formula & symmetry & case & method & result \\
\hline
trigonal HfPt$_{4}$S$_{2}$Se$_{8}$ & P$\bar{3}$m1, #164 & neutral vacant selenium site (site 4 of 4), 45-atom cell, from the pure elements & rVV10 & formation energy 1.61 eV \\
cubic Sc$_{8}$MgZn$_{3}$Ga$_{4}$ & Pm$\bar{3}$m, #221 & - & PET-OMat-S (machine-learned potential) & formation energy -0.47 eV per atom \\
cubic NaAu$_{3}$TiTe$_{4}$ & P$\bar{4}$3m, #215 & neutral sodium antisite on the gold site, 36-atom cell, from the pure elements & SevenNet-0+D3(BJ) (machine-learned potential) & formation energy -1.21 eV \\
tetragonal NiPd$_{2}$Tl & P4/mmm, #123 & - & DFT (PBEsol) & magnetic moment 0.14 μB per atom \\
monoclinic La$_{3}$Ru$_{2}$Cu$_{4}$(001) & C2/m, #12 & 8.0 Å film & r2SCAN+SOC & density of states within about 0.2 eV of the Fermi level 0.418 states/eV per atom \\
tetragonal HfFe$_{4}$Ge$_{6}$(001) & I$\bar{4}$2m, #121 & 4.3 Å film & DFT (PBEsol) & work function 4.38 eV \\
tetragonal NbAuAl & I4mm, #107 & - & r2SCAN meta-GGA & lattice constant a 2.994 Å; lattice constant c 11.08 Å; density 10.59 g/cm³; mean distance to the nearest neighbour 2.724 Å; shortest distance between two atoms 2.675 Å \\
hexagonal ScTi$_{3}$ & P6$_{3}$/mmc, #194 & neutral vacant titanium site, 24-atom cell, Ti-rich & DFT (PBEsol) & formation energy 2.02 eV \\